DFT results

YIrGe (Pnma), (010) surface, 4.3 Å film by r2SCAN meta-GGA → density of states N(E) averaged over approximately EF ± 0.2 eV 0.744 states/eV per atom
MgRu2Ge2 (No. 139), (100) surface plane, 4.2 Å film by r²SCAN+SOC (remark: doubtful) → density of states N(E) averaged over approximately EF ± 0.2 eV 1.050 states/eV per atom
magnesium silicide (Mg2Si) (No. 129), (100) surface plane, 10.3 Å film by BLYP → density of states N(E) averaged over approximately EF ± 0.2 eV 0.302 states/eV per atom
Sc5Sb4Se (No. 71) by HSE06 hybrid DFT → density of states N(E) averaged over approximately EF ± 0.2 eV 0.211 states/eV per atom
WIr3, (100)-oriented film, about 9 Å thick ({0001} on the underlying hexagonal axes), with Ni for the outermost Ir by HISS → density of states N(E) averaged over approximately EF ± 0.2 eV 0.519 states/eV per atom
HfCo2Ga5 (No. 139) by r2SCAN meta-GGA → density of states N(E) averaged over approximately EF ± 0.2 eV 0.369 states/eV per atom, spin polarisation in the vicinity of the Fermi level 10.27 %, largest atomic spin magnetic moment 0.408 μ_B
YbRu2Ge2 (No. 139) by r²SCAN+SOC (remark: doubtful: the average over energy may be far from the value at the Fermi level itself, and can even change the other way) → density of states N(E) averaged over approximately EF ± 0.2 eV 2.933 states/eV per atom
Y2Pt6Si (No. 12), (100) surface plane, 9.3 Å film by HSE06 hybrid DFT → density of states N(E) averaged over approximately EF ± 0.2 eV 0.413 states/eV per atom
Mg3Pd (No. 194), (11-20) surface plane, 9.2 Å film by SCAN+rVV10 (remark: doubtful) → density of states N(E) averaged over approximately EF ± 0.2 eV 0.493 states/eV per atom
SrRuGa (P4/nmm), (101) surface, 3.8 Å film by r2SCAN meta-GGA → density of states N(E) averaged over approximately EF ± 0.2 eV 0.476 states/eV per atom
YHf4Co5 (No. 123), (110) surface plane, 8.9 Å film by HSE12s → density of states N(E) averaged over approximately EF ± 0.2 eV 0.443 states/eV per atom, spin polarisation in the vicinity of the Fermi level 14.49 %, largest atomic spin magnetic moment 1.849 μ_B
La5Ag4Sn (No. 123), (110) surface plane, 10.5 Å film by DFT (PBEsol) → density of states N(E) averaged over approximately EF ± 0.2 eV 1.152 states/eV per atom
MgMo2Si2 (No. 127), (100) surface plane, 13.2 Å film by rev-vdW-DF2 → density of states N(E) averaged over approximately EF ± 0.2 eV 0.614 states/eV per atom
Cu3Au-type Ni3In, (311) surface plane, 6.7 Å film by HISS → density of states N(E) averaged over approximately EF ± 0.2 eV 0.206 states/eV per atom, spin polarisation in the vicinity of the Fermi level 5.21 %, largest atomic spin magnetic moment 0.956 μ_B
PdCuZnAl (No. 99), (110) surface plane, 8.6 Å film by r²SCAN+D3(BJ) → density of states N(E) averaged over approximately EF ± 0.2 eV 0.315 states/eV per atom
Y2Pt2In3 (C2/m), (001) surface, 6.8 Å film by r²SCAN+SOC → density of states N(E) averaged over approximately EF ± 0.2 eV 0.605 states/eV per atom